First-principles data

Formula  Symmetry  Case  Functional  Result
SrPbH4  P4/nmm  -  PET-MAD-S 1.6+D3(BJ) (machine-learned potential)  volume per atom 14.5 Å³ per atom
CsCl-type TaMo  -  under +3.6% shear between [001] and [110]  rSCAN  mean density of states in a window of roughly ±0.2 eV centred on E_F 0.598 states/eV per atom; ⟨v_F⟩ 7.767 10⁵ m/s; τ 2.189 GPa